Computed values

* α-cristobalite SiO2(101) with 4.9 single silanols per nm², etch step (*CH2)SiF2(CH3) + H2O(g) → *CH3 + SiF2(CH3)(OH)(g) (H2O breaking the last Si-C back bond), 1.63 nm² cell: transition-state theory on HSE06-D3(BJ)//r2SCAN+rVV10 with a CCSD(T) cluster correction (remark: r2SCAN+rVV10 missed its lab check on barriers) log10 of the elementary-step rate per free surface site in s⁻¹ from the gas at p = 1 Torr and T = 25 °C -29.0, log10 of the elementary-step rate per free surface site in s⁻¹ from the gas at p = 1 Torr and T = 250 °C -16.0, log10 of the elementary-step rate per free surface site in s⁻¹ from the gas at p = 1 Torr and T = 600 °C -8.9, log10 of the forward rate constant (s⁻¹) at 25 °C, starting from the adsorbed reactant -28.7, log10 of the forward rate constant (s⁻¹) at 250 °C, starting from the adsorbed reactant -11.2, log10 of the forward rate constant (s⁻¹) at 600 °C, starting from the adsorbed reactant -1.9
* Si(100)-(2×1) slab fully H-capped at the dimers, one H per dimer atom, etch step (*Si)2(*SiH)Si(OH) + HF(g) → (*Si)2SiF(OH) + *SiH2 (HF breaking the Si-Si dimer bond), surface area of 1.18 nm² per cell: transition-state theory on HSE06-D3(BJ)//r2SCAN+rVV10 (remark: r2SCAN+rVV10 missed its lab check on barriers) log10 of the gas-surface reaction rate per open site in s⁻¹ at 1 Torr and 25 °C, gas phase as the initial state -16.6, log10 of the gas-surface reaction rate per open site in s⁻¹ at 1 Torr and 250 °C, gas phase as the initial state -8.2, log10 of the gas-surface reaction rate per open site in s⁻¹ at 1 Torr and 600 °C, gas phase as the initial state -3.6, base-10 logarithm of the forward rate constant in s⁻¹ at 25 °C, with the adsorbed state as the initial state -14.1, base-10 logarithm of the forward rate constant in s⁻¹ at 250 °C, with the adsorbed state as the initial state -2.6, base-10 logarithm of the forward rate constant in s⁻¹ at 600 °C, with the adsorbed state as the initial state 3.5
* H-terminated Si0.5Ge0.5(001)-(2×1) apart from the reaction site, reaction Si2H6(g) → SiH3* + SiH3* (dissociative adsorption) at the two atoms of one dimer (bare Si and bare Si), A = 2.46 nm² per surface cell: transition-state theory on rev-vdW-DF2//r2SCAN+rVV10 (remark: r2SCAN+rVV10 missed its lab check on barriers; one random arrangement of the alloy) common logarithm of the barrier-crossing frequency per free site, in s⁻¹, from the gas at 1 Torr and 400 °C 1.0, common logarithm of the barrier-crossing frequency per free site, in s⁻¹, from the gas at 1 Torr and 600 °C 1.2, common logarithm of the barrier-crossing frequency per free site, in s⁻¹, from the gas at 1 Torr and 800 °C 1.4, common logarithm of the barrier-crossing frequency per free site, in s⁻¹, from the gas at 1 Torr and 1000 °C 1.5, base-10 logarithm of the rate constant (s⁻¹) at 400 °C, with the adsorbed state as the initial state 8.7, base-10 logarithm of the rate constant (s⁻¹) at 600 °C, with the adsorbed state as the initial state 9.4
* H-passivated Ge(110), reaction Si3H8(g) + H* → Si2H5* + SiH4(g) (exchange with a surface group; the molecule's Si atom gives one of its own H atoms to the leaving group, and takes the surface's) at a surface Ge atom, A = 1.36 nm² per surface cell: transition-state theory on RPBE//r2SCAN+rVV10 (remark: not checked against measurements) common logarithm of the barrier-crossing frequency per free site, in s⁻¹, from the gas at 1 Torr and 300 °C -16.8, common logarithm of the barrier-crossing frequency per free site, in s⁻¹, from the gas at 1 Torr and 400 °C -14.1, common logarithm of the barrier-crossing frequency per free site, in s⁻¹, from the gas at 1 Torr and 500 °C -12.1